According to r2SCAN+rVV10, K2Na2HgSb2 [R-3m] has an average partial charge on potassium by Bader partitioning of 0.74 e, an average partial charge on sodium by Bader partitioning of 0.81 e, an average partial charge on mercury by Bader partitioning of -0.45 e and an average partial charge on antimony by Bader partitioning of -1.33 e.

According to r²SCAN, PdCu5Al6 [Cmmm] has an average partial charge on palladium by Bader partitioning of -2.39 e, an average partial charge on copper by Bader partitioning of -1.41 e and an average partial charge on aluminum by Bader partitioning of 1.57 e.

At the r²SCAN level, Ca3Rh2Ga3 [Pnma] shows an average partial charge on calcium by Bader partitioning of 1.36 e, an average partial charge on rhodium by Bader partitioning of -1.42 e and an average partial charge on gallium by Bader partitioning of -0.42 e.

At the r²SCAN level, La4Pt3Si [Pmm2] shows an average partial charge on lanthanum by Bader partitioning of 1.47 e, an average partial charge on platinum by Bader partitioning of -1.57 e and an average partial charge on silicon by Bader partitioning of -1.18 e.

At the r²SCAN level, LaNi3Ga4 [P4/mmm] shows an average partial charge on lanthanum by Bader partitioning of 1.49 e, an average partial charge on nickel by Bader partitioning of -0.69 e and an average partial charge on gallium by Bader partitioning of 0.14 e.

According to r²SCAN, ZrCu3Si2 [C2/m] has an average partial charge on zirconium by Bader partitioning of 1.60 e, an average partial charge on copper by Bader partitioning of -0.22 e and an average partial charge on silicon by Bader partitioning of -0.47 e.

At the r²SCAN level, Y4RuIn [F-43m] shows an average partial charge on yttrium by Bader partitioning of 1.14 e, an average partial charge on ruthenium by Bader partitioning of -2.83 e and an average partial charge on indium by Bader partitioning of -1.67 e.

According to r²SCAN, HgGa2SeS3 [P1] has an average partial charge on mercury by Bader partitioning of 0.56 e, an average partial charge on gallium by Bader partitioning of 1.26 e, an average partial charge on selenium by Bader partitioning of -0.62 e and an average partial charge on sulfur by Bader partitioning of -0.82 e.

According to r²SCAN, Y2PdSn4 [Amm2] has an average partial charge on yttrium by Bader partitioning of 1.65 e, an average partial charge on palladium by Bader partitioning of -1.11 e and an average partial charge on tin by Bader partitioning of -0.54 e.

According to r2SCAN+rVV10, Rb2K3InBr6 [C2/m] has an average partial charge on rubidium by Bader partitioning of 0.83 e, an average partial charge on potassium by Bader partitioning of 0.84 e, an average partial charge on indium by Bader partitioning of 0.72 e and an average partial charge on bromine by Bader partitioning of -0.82 e.

At the r²SCAN level, Dy2(SO3)2(SO4)·2H2O [C2/c] shows an average partial charge on dysprosium by Bader partitioning of 2.34 e, an average partial charge on hydrogen by Bader partitioning of 0.64 e, an average partial charge on sulfur by Bader partitioning of 3.12 e and an average partial charge on oxygen by Bader partitioning of -1.38 e.

According to r²SCAN, CaAgTi(PO4)3 [R3c] has an average partial charge on silver by Bader partitioning of 1.44 e, an average partial charge on calcium by Bader partitioning of 1.70 e, an average partial charge on titanium by Bader partitioning of 2.45 e, an average partial charge on phosphorus by Bader partitioning of 3.88 e and an average partial charge on oxygen by Bader partitioning of -1.44 e.

At the r²SCAN level, Na3Li2TcO6 [C2/m] shows an average partial charge on sodium by Bader partitioning of 0.87 e, an average partial charge on lithium by Bader partitioning of 0.91 e, an average partial charge on technetium by Bader partitioning of 2.73 e and an average partial charge on oxygen by Bader partitioning of -1.19 e.

At the r²SCAN level, FeCo4 [R-3m] shows an average partial charge on iron by Bader partitioning of 0.26 e and an average partial charge on cobalt by Bader partitioning of -0.07 e.

At the r²SCAN level, V2Rh6Ir [C2/m] shows an average partial charge on vanadium by Bader partitioning of 1.27 e, an average partial charge on rhodium by Bader partitioning of -0.32 e and an average partial charge on iridium by Bader partitioning of -0.60 e.

At the r2SCAN+rVV10 level, C11H10O2 [P-1] shows an average partial charge on carbon by Bader partitioning of 0.17 e, an average partial charge on hydrogen by Bader partitioning of 0.06 e and an average partial charge on oxygen by Bader partitioning of -1.21 e.

At the r2SCAN+rVV10 level, BaPb2Sn3Te6 [C2/m] shows an average partial charge on barium by Bader partitioning of 1.35 e, an average partial charge on lead by Bader partitioning of 0.73 e, an average partial charge on tin by Bader partitioning of 0.74 e and an average partial charge on tellurium by Bader partitioning of -0.84 e.

According to r²SCAN, PbFCl-type YSF has an average partial charge on yttrium by Bader partitioning of 2.16 e, an average partial charge on sulfur by Bader partitioning of -1.31 e and an average partial charge on fluorine by Bader partitioning of -0.85 e.

According to r²SCAN, La2Ru2Ga [Cmce] has an average partial charge on lanthanum by Bader partitioning of 1.20 e, an average partial charge on ruthenium by Bader partitioning of -1.13 e and an average partial charge on gallium by Bader partitioning of -0.14 e.

According to r²SCAN, Nb5W4Mn [P4/mmm] has an average partial charge on niobium by Bader partitioning of 0.65 e, an average partial charge on tungsten by Bader partitioning of -0.71 e and an average partial charge on manganese by Bader partitioning of -0.43 e.

According to r2SCAN+rVV10, C14H10IN [Cc] has an average partial charge on carbon by Bader partitioning of 0.04 e, an average partial charge on hydrogen by Bader partitioning of 0.06 e, an average partial charge on nitrogen by Bader partitioning of -1.34 e and an average partial charge on iodine by Bader partitioning of 0.21 e.

According to r²SCAN, InVO4 [Cmcm] has an average partial charge on indium by Bader partitioning of 2.06 e, an average partial charge on vanadium by Bader partitioning of 2.28 e and an average partial charge on oxygen by Bader partitioning of -1.08 e.

At the r²SCAN level, Rh2Zn2Si [P4/mbm] shows an average partial charge on rhodium by Bader partitioning of -1.02 e, an average partial charge on zinc by Bader partitioning of 0.44 e and an average partial charge on silicon by Bader partitioning of 1.15 e.

According to r2SCAN+rVV10, Cu2PuS3 [P21/m] has an average partial charge on copper by Bader partitioning of 0.54 e, an average partial charge on plutonium by Bader partitioning of 1.82 e and an average partial charge on sulfur by Bader partitioning of -0.97 e.